DFT results

Q: What does HSE06 give for Li2CaB4C4 (P2/c, No. 13)?
A: The calculated least direct gap is 1.37 eV.

Task: estimate the HSE06 result for Ba11Hf5S23 (P-1).
Answer: calculated least direct gap 1.64 eV

Task: estimate the HSE06 result for BaSr8CaSi4Se8 (Pmn21).
Answer: calculated least direct gap 1.67 eV and calculated band gap with spin-orbit coupling 1.62 eV

Task: estimate the r2SCANh result for Zn2NiFe3O8 (C2/m, No. 12).
Answer: calculated least direct gap 1.69 eV, density 5.52 g/cm³ and energy above competing phases 25 meV/atom

Task: estimate the HSE06 result for AlNbO3 (P-62m, No. 189).
Answer: calculated least direct gap 2.07 eV and calculated band gap with spin-orbit coupling 1.97 eV

Task: estimate the HSE06 result for CuScHf2N4 (P6_3/mmc, No. 194).
Answer: calculated least direct gap 2.34 eV and calculated band gap with spin-orbit coupling 1.89 eV

Task: estimate the HSE06 result for thortveitite-type In2Ge2O7 (C2/m, No. 12).
Answer: calculated least direct gap 3.86 eV and calculated band gap with spin-orbit coupling 3.86 eV
In experiments on In2Ge2O7 (C2/m), the band gap is 4.43 eV.

Q: What does HSE06 give for NaMg2Mo2O8(OH)·H2O (Cm, No. 8)?
A: The calculated least direct gap is 5.76 eV, the calculated band gap with spin-orbit coupling is 5.76 eV, the density is 3.44 g/cm³ and the energy above competing phases is -5 meV/atom.

Q: What does HSE06 give for Si4O7Te (Cmc2_1, No. 36)?
A: The calculated least direct gap is 4.55 eV.

Task: estimate the r2SCAN+rVV10 result for CsGaSe2 (C2/m, No. 12).
Answer: calculated least direct gap 2.95 eV

Q: What does r2SCAN+rVV10 give for Na2ZnSiTe4 (I-4, No. 82)?
A: The calculated least direct gap is 2.21 eV.

Q: What does HSE06 give for Ga3BN4 (Cm, No. 8)?
A: The calculated least direct gap is 3.64 eV.